First-principles data

With r2SCAN, we obtain for indium at the silicon position (In_{Si}) in tetragonal ordered ZnSi0.5Ge0.5As2 in I-4 (1 in 4) a unit-cell parameter a of 5.645 angstrom, a cell parameter along the c axis of 11.26 angstrom, an average distance from the dopant site to its 4 nearest neighbors of 2.589 angstrom and a change in average atomic volume of 1.944 %.

Calculations on molybdenum at the niobium position (Mo_{Nb}) in monoclinic ordered Ta0.5Nb0.5C in C2/m (25% Mo) with r2SCAN yield a unit-cell parameter a of 10.43 angstrom, a b-axis length of 3.150 angstrom, a cell parameter along the c axis of 5.487 angstrom, an average distance from the dopant site to its 6 nearest neighbors of 2.247 angstrom and a change in average atomic volume of -0.779 %.

Calculations on niobium at the molybdenum position (Nb_{Mo}) (site 2 of 2) in orthorhombic Mo3VS8 in Imm2 (1 in 6) with PBE+D3(BJ) yield a unit-cell parameter a of 3.167 angstrom, a b-axis length of 23.74 angstrom, a cell parameter along the c axis of 5.484 angstrom, an average distance from the dopant site to its 6 nearest neighbors of 2.428 angstrom and a change in average atomic volume of 1.182 %.

Calculations on rhombohedral ordered CdS0.5Se0.5 in R-3m with PBEsol yield a unit-cell parameter a of 3.901 angstrom and a cell parameter along the c axis of 19.15 angstrom.

With PBEsol, we obtain for orthorhombic ordered Hf0.25Ti0.75O2 in C222 a unit-cell parameter a of 5.397 angstrom, a b-axis length of 9.840 angstrom and a cell parameter along the c axis of 5.403 angstrom.

Experimentally, Nb2N (P-31m) has a = 5.267, c = 4.988 Å (β). Experimentally, Nb2N (phase not stated) has a density of 8.08 g/cm³. Calculations on β-diniobium nitride in P-31m with PBEsol yield a unit-cell parameter a of 5.263 angstrom, a cell parameter along the c axis of 4.951 angstrom, a mass density of 8.383 g cm⁻³, a mean nearest-neighbour (NN) spacing of 2.146 angstrom and a min. internuclear distance of 2.145 angstrom.

Calculations on Cl substituting for P in Mo4BCP2 in P-3m1 (1 in 8) with PBE yield a unit-cell parameter a of 3.232 angstrom, a cell parameter along the c axis of 11.51 angstrom, an average distance from the dopant site to its 6 nearest neighbors of 2.742 angstrom and a change in average atomic volume of 1.484 %.

Calculations on bismuth at the tellurium position (Bi_{Te}) (site 2 of 3) in trigonal Cd5HgS3Te3 in P3m1 (11.1% Bi) with r2SCAN yield a unit-cell parameter a of 4.386 angstrom, a cell parameter along the c axis of 21.88 angstrom, an average distance from the dopant site to its 4 nearest neighbors of 2.845 angstrom and a change in average atomic volume of 0.269 %.

Calculations on indium at the tin position (In_{Sn}) in hexagonal Ti2Sn in P6_3/mmc (8.33% In) with PBEsol yield a unit-cell parameter a of 4.692 angstrom, a cell parameter along the c axis of 5.566 angstrom, an average distance from the dopant site to its 11 nearest neighbors of 2.913 angstrom and a change in average atomic volume of 0.036 %.

With PBE, we obtain for lithium at the gallium position (Li_{Ga}) in tetragonal TiCu6Ga in P4/mmm (1 in 4) a unit-cell parameter a of 3.759 angstrom, a cell parameter along the c axis of 7.264 angstrom, an average distance from the dopant site to its 12 nearest neighbors of 2.605 angstrom and a change in average atomic volume of -0.551 %.

Calculations on zinc at the aluminum position (Zn_{Al}) (site 3 of 5) in trigonal ordered W0.5Mo0.5Al5 in P312 (1 in 30) with LDA yield a unit-cell parameter a of 4.850 angstrom, a cell parameter along the c axis of 8.747 angstrom, an average distance from the dopant site to its 12 nearest neighbors of 2.742 angstrom and a change in average atomic volume of -0.252 %.

Experiment gives LiFe6Ge4 (R-3m) a = 5.045, c = 19.66 Å (rhombohedral, hexagonal axes). Experiment gives LiFe6Ge4 (monoclinic, C2/m) a density of 7.1 g/cm³ (directly measured, not X-ray density). With PBEsol, we obtain for LiFe6Ge4 in R-3m a unit-cell parameter a of 4.960 angstrom, a cell parameter along the c axis of 19.14 angstrom, a mass density of 7.725 g cm⁻³, a mean nearest-neighbour (NN) spacing of 2.426 angstrom and a mean nearest-neighbour (NN) distance of germanium for a coordination number of 6 of 2.462 angstrom.

In the lab, CeO2 (Fm-3m) shows a = 5.411 Å (cerianite) and a density of 7.216 g/cm³ (fluorite, 299 K, X-ray density). With PBE, we obtain for ceria (CeO2) in Fm-3m a unit-cell parameter a of 5.464 angstrom, a mass density of 7.009 g cm⁻³, a mean nearest-neighbour (NN) spacing of 2.366 angstrom and a min. internuclear distance of 2.366 angstrom.

With PBEsol, we obtain for Li substituting for Mg in Mg3Sc in Pm-3m (1 in 24) a unit-cell parameter a of 4.476 angstrom, an average distance from the dopant site to its 12 nearest neighbors of 3.156 angstrom and a change in average atomic volume of -0.274 %.

With PBE, we obtain for orthorhombic ZrTiN in Pmn2_1 a unit-cell parameter a of 3.176 angstrom, a b-axis length of 5.203 angstrom, a cell parameter along the c axis of 5.200 angstrom, a mass density of 5.916 g cm⁻³, a mean nearest-neighbour (NN) spacing of 2.152 angstrom and a min. internuclear distance of 2.100 angstrom.

With LDA, we obtain for Sn2GeSi5 in Pm a unit-cell parameter a of 6.960 angstrom, a b-axis length of 4.019 angstrom and a cell parameter along the c axis of 6.997 angstrom.

Calculations on monoclinic VMoGe4 in P2_1/m with PBEsol yield a unit-cell parameter a of 6.304 angstrom, a b-axis length of 3.396 angstrom, a cell parameter along the c axis of 8.534 angstrom, a mass density of 7.951 g cm⁻³, a mean nearest-neighbour (NN) spacing of 2.557 angstrom and a conventional-cell β of 90.06 deg.

With PBE, we obtain for Sb substituting for Hg in CdHgSe2 in P-4m2 (under +0.5% of biaxial strain in the (001) plane, 1 in 8) a unit-cell parameter a of 4.435 angstrom, a cell parameter along the c axis of 6.235 angstrom, an average distance from the dopant site to its 4 nearest neighbors of 2.809 angstrom and a change in average atomic volume of 1.268 %.

Calculations on Ba2SrTi3O9 in Pmm2 with PBE yield a unit-cell parameter a of 3.964 angstrom, a b-axis length of 11.89 angstrom and a cell parameter along the c axis of 4.135 angstrom.

Calculations on monoclinic Na2LiRh3O6 in C2/m with PBE yield a unit-cell parameter a of 5.433 angstrom, a b-axis length of 9.403 angstrom and a cell parameter along the c axis of 5.355 angstrom.

With rev-vdW-DF2, we obtain for phosphorus at the selenium position (P_{Se}) in hexagonal ordered W0.5Mo0.5SeTe in P-6m2 (1 in 8) a unit-cell parameter a of 3.423 angstrom, a cell parameter along the c axis of 13.31 angstrom, an average distance from the dopant site to its 3 nearest neighbors of 2.439 angstrom and a change in average atomic volume of -1.484 %.

With PBEsol, we obtain for Sb substituting for As (site 2 of 3) in Ga5P2As3 in R3m (1 in 12) a unit-cell parameter a of 3.957 angstrom, a cell parameter along the c axis of 48.41 angstrom, an average distance from the dopant site to its 4 nearest neighbors of 2.555 angstrom and a change in average atomic volume of 1.267 %.

With PBEsol, we obtain for aluminum at the silicon position (Al_{Si}) (site 6 of 6) in rhombohedral TiSi6C7 in R3m (16.7% Al) a unit-cell parameter a of 3.110 angstrom, a cell parameter along the c axis of 54.86 angstrom, an average distance from the dopant site to its 4 nearest neighbors of 2.003 angstrom and a change in average atomic volume of 2.335 %.

With r2SCAN, we obtain for P substituting for Ge (site 2 of 3) in SnSi5C3Ge3 in Cm (8.33% P) a unit-cell parameter a of 18.79 angstrom, a b-axis length of 3.547 angstrom, a cell parameter along the c axis of 6.174 angstrom, an average distance from the dopant site to its 4 nearest neighbors of 2.353 angstrom and a change in average atomic volume of -0.294 %.